When pentanenitrile adsorbed on Cu(111) (clean surface) (0.88 nm² cell) is calculated with rev-vdW-DF2//r2SCAN+rVV10 (remark: this method missed its lab check on desorption), the molecular adsorption energy, E(surface + molecule) − E(surface) − E(molecule) is -0.71 eV.
When tetrakis(dimethylamido)hafnium adsorbed on a full inhibitor layer of benzotriazole (bound by benzotriazole + NH2* → C6H4N3* + NH3; 3.4 per nm²) on amorphous Si3N4 with 4.3×10¹⁴ cm⁻² NH2 and 4.3×10¹⁴ cm⁻² NH (1.16 nm² cell) is calculated with optB88-vdW//r2SCAN+rVV10 (remark: not checked against measurements; one patch of a glass that a learned potential made; the slab has a lower form), the molecular adsorption energy, E(surface + molecule) − E(surface) − E(molecule) is -0.95 eV.
When bis(cyclopentadienyl)dihydridomolybdenum adsorbed on a full inhibitor layer of (dimethylamino)trimethylsilane (bound by SiMe3(NMe2) + H* → SiC3H9* + C2H7N; 2.7 per nm²), less one molecule per cell, on a-Al2O3 (7.2 OH/nm²) (1.11 nm² cell) is calculated with optB88-vdW//r2SCAN+rVV10 (remark: not checked against measurements; one patch of a glass that a learned potential made; the slab has a lower form), the molecular adsorption energy, E(surface + molecule) − E(surface) − E(molecule) is -1.08 eV.
When tetrakis(dimethylamido)zirconium adsorbed on a full inhibitor layer of bis(dimethylamino)dimethylsilane (bound by SiMe2(NMe2)2 → SiC4H12N* + C2H6N*; 1.3 per nm²), less one molecule per cell, on bare W(110) (1.48 nm² cell) is calculated with optB88-vdW//r2SCAN+rVV10 (remark: not checked against measurements; its electronic state is in doubt), the molecular adsorption energy, E(surface + molecule) − E(surface) − E(molecule) is -2.22 eV.
When tetrakis(dimethylamido)hafnium adsorbed on a full inhibitor layer of 2,2,6,6-tetramethyl-3,5-heptanedione (enol) (bound by Hthd → C11H19O2* + ½ H2; 1.9 per nm²), less one molecule per cell, on bare Ru(0001) (1.57 nm² cell) is calculated with r2SCAN+rVV10 (remark: not checked against measurements), the molecular adsorption energy, E(surface + molecule) − E(surface) − E(molecule) is -1.18 eV.
We ran optB88-vdW//r2SCAN+rVV10 on bis(ethylcyclopentadienyl)ruthenium adsorbed on a full inhibitor layer of ethanol (bound by EtOH + OH* → C2H5O* + H2O; 4.5 per nm²), less one molecule per cell, on hydroxylated monoclinic ZrO2(-111), with 4.5 bridging OH per nm² (1.33 nm² cell) (remark: not checked against measurements) and found that its molecular adsorption energy, E(surface + molecule) − E(surface) − E(molecule) is -1.05 eV.
When Mo(CO)6 adsorbed on Mo(110), with half a layer of O in threefold hollows (2×1) (1.12 nm² cell) is calculated with RPBE//r2SCAN+rVV10 (remark: not checked against measurements), the molecular adsorption energy, E(surface + molecule) − E(surface) − E(molecule) is 1.55 eV.
When dimethylbis(methylcyclopentadienyl)hafnium adsorbed on a full inhibitor layer of bis(dimethylamino)dimethylsilane (bound by SiMe2(NMe2)2 + H* → SiC4H12N* + C2H7N; 1.7 per nm²), less one molecule per cell, on amorphous HfO2 with 6.7 OH per nm² (1.19 nm² cell) is calculated with HSE06-D3(BJ)//r2SCAN+rVV10 (remark: not checked against measurements; one patch of a glass that a learned potential made), the molecular adsorption energy, E(surface + molecule) − E(surface) − E(molecule) is -1.61 eV.
We ran rev-vdW-DF2//r2SCAN+rVV10 on (cyclopentadienyl)tris(dimethylamido)hafnium adsorbed on a full inhibitor layer of 2,2,6,6-tetramethyl-3,5-heptanedione (enol) (bound by Hthd + OH* → C11H19O2* + H2O; 1.4 per nm²), less one molecule per cell, on a-SiO2 (4.1 OH/nm²) (1.45 nm² cell) (remark: not checked against measurements; one patch of a glass that a learned potential made; the slab has a lower form) and found that its molecular adsorption energy, E(surface + molecule) − E(surface) − E(molecule) is -0.93 eV.
When butanethiol adsorbed on pristine TiN(100) (1.16 nm² cell) is calculated with r2SCAN+rVV10 (remark: not checked against measurements), the molecular adsorption energy, E(surface + molecule) − E(surface) − E(molecule) is -1.06 eV.
We ran rev-vdW-DF2//r2SCAN+rVV10 on tetrakis(ethylmethylamido)hafnium adsorbed on bare C54 TiSi2(001) surface (1.57 nm² cell) (remark: not checked against measurements; includes a rearrangement of the surface; the slab has a lower form) and found that its molecular adsorption energy, E(surface + molecule) − E(surface) − E(molecule) is -3.01 eV.
When MoO2Cl2 adsorbed on a full inhibitor layer of ethanol (bound by EtOH + OH* → C2H5O* + H2O; 3.4 per nm²) on amorphous WO3 surface bearing 4.1 OH groups per square nanometer, a model of the native oxide on W metal (1.46 nm² cell) is calculated with rev-vdW-DF2//r2SCAN+rVV10 (remark: not checked against measurements; one patch of a glass that a learned potential made), the molecular adsorption energy, E(surface + molecule) − E(surface) − E(molecule) is -0.61 eV.